Ni4Ru3Al (space group Pmmm), +1.5% biaxial strain in the (001) plane; r2SCAN; longest center-to-vertex distance in the Al coordination polyhedron: 2.611 Å; strain component in the direction normal to (001): -1.847 %
AlHf<sub>7</sub>C<sub>2</sub>N<sub>2</sub> (space group Pmm2), +3% isotropic strain within the (001) plane; r2SCAN; longest center-to-vertex distance in the Al coordination polyhedron: 2.078 Å; strain component in the direction normal to (001): -1.865 %
calcium titanate-type Al<sub>2</sub>MgO<sub>4</sub>, +2.4% isotropic strain within the (001) plane; r2SCAN; longest center-to-vertex distance in the Al coordination polyhedron: 2.020 Å; strain component in the direction normal to (001): -1.174 %
Ca2AlCrF10 (space group P-1); HSE06; longest center-to-vertex distance in the Al coordination polyhedron: 1.869 Å